## monoclinic CuPSe4 (C2/c, no. 15), conduction electrons
HSE06 with spin–orbit coupling results
Seebeck coefficient at 300 K (doping 1e+18 per cm³): -606 μV/K
Seebeck coefficient at 300 K (doping 1e+19 per cm³): -410 μV/K
Seebeck coefficient at 300 K (doping 1e+20 per cm³): -228 μV/K
Seebeck coefficient at 300 K (doping 1e+21 per cm³): -72 μV/K

## Li2TeO4 (P4122)
r²SCAN results
rms displacement at 298 K (Li, c): 0.126 Å
rms displacement at 298 K (Li, perpendicular to c): 0.111 Å
rms displacement at 298 K (Te, c): 0.065 Å
rms displacement at 298 K (Te, perpendicular to c): 0.065 Å
rms displacement at 298 K (O, c): 0.087 Å
rms displacement at 298 K (O, perpendicular to c): 0.084 Å